Computed values

crystal, space group, theory, result
Ta2MgO6, "Pbcn, #60", DFT-r2SCAN, "rms displacement at 298 K (O, a) 0.074 Å; rms displacement at 298 K (O, b) 0.075 Å; rms displacement at 298 K (O, c) 0.071 Å"
Na2SeO4, Fddd, DFT-r2SCAN, "rms displacement at 298 K (Na, a) 0.128 Å; rms displacement at 298 K (Na, b) 0.147 Å; rms displacement at 298 K (Na, c) 0.122 Å; rms displacement at 298 K (Se, a) 0.092 Å; rms displacement at 298 K (Se, b) 0.103 Å; rms displacement at 298 K (Se, c) 0.095 Å"